Computed values

strontium osmium ruthenium oxide SrOsRuO6 (P312, No. 149) by MACE-MPA-0 (machine-learned potential) => speed of sound (shear waves, polycrystal) 2.295 km s⁻¹, θD from elastic constants 313.2 K
ordered SrCaSi0.5Ge0.5O4 (C2, No. 5) by MACE-MPA-0 (machine-learned potential) => speed of sound (shear waves, polycrystal) 3.161 km s⁻¹, θD from elastic constants 426.4 K
YCN2F (Cmcm, No. 63) by DFT (r2SCAN) => speed of sound (shear waves, polycrystal) 3.612 km s⁻¹, θD from elastic constants 525.2 K
cesium rubidium lithium iodide CsRbLi4I6 (C2/m, No. 12) by DFT-PBEsol => speed of sound (shear waves, polycrystal) 1.379 km s⁻¹, θD from elastic constants 140.3 K
silver niobium oxide AgNb3O8 (C2/c, No. 15) by DFT-PBEsol => speed of sound (shear waves, polycrystal) 2.731 km s⁻¹, θD from elastic constants 395.4 K
Sn3As2SeS5 (P1, No. 1) by PET-OMat-S (machine-learned potential) => speed of sound (shear waves, polycrystal) 1.737 km s⁻¹, θD from elastic constants 194.3 K
V-W-Ir-Au compound VWIrAu (Pmmm, No. 47) by hybrid DFT (HSE06) => speed of sound (shear waves, polycrystal) 2.951 km s⁻¹, θD from elastic constants 399.7 K
SrO3 (Aea2) by DFT-PBEsol => speed of sound (shear waves, polycrystal) 2.136 km s⁻¹, θD from elastic constants 296.7 K
cadmium magnesium calcium selenide Cd2MgCaSe4 (P2/m, No. 10) by DFT-PBEsol => speed of sound (shear waves, polycrystal) 2.338 km s⁻¹, θD from elastic constants 274.7 K
KHg2InSe4 (I222) by hybrid DFT (HSE06) => speed of sound (shear waves, polycrystal) 1.172 km s⁻¹, θD from elastic constants 121.9 K
Sc4BiAs2Te (Cmmm, No. 65) by PET-MAD-S 1.6 (machine-learned potential) => speed of sound (shear waves, polycrystal) 2.781 km s⁻¹, θD from elastic constants 320.9 K
Cu-Au-Ag-Sn compound Cu2AuAg6Sn3 (C2/m, No. 12) by DFT-PBEsol => speed of sound (shear waves, polycrystal) 1.604 km s⁻¹, θD from elastic constants 208.5 K